Calculated properties

Nb6Ni7, (10-11)-oriented slab, around 8 angstroms thick, outermost niobium swapped out for titanium / HSE / electron work function: 4.13 eV
CrCo5(010) slab in Cm, film thickness 4.9 Å / optB88-vdW (remark: doubtful) / electron work function: 4.36 eV